- β-phase Ga2O3 (010) facet with a hydroxyl layer of 5.8 terminally bound and 5.8 bridge-bonded OH per nm², surface Ga atom (bonded to 4 O, and to O of the adsorbate; 1.9 Å below the adsorbate-free surface's top heavy atom) beside reacted atomic O (turned into HO2 (with OH from the slab, on Ga)), surface concentration Γ = 0.73 nm⁻²: r2SCAN ΔSCF on r2SCAN+rVV10 geometries (remark: its lab check passed, but had no case like this; its calibration, in a metal, may not carry over; other products may be lower) Ga 2p3/2 core-level binding energy (CLBE, from the surface's pre-adsorption vacuum level, aligned to one measured peak) 1122.58 eV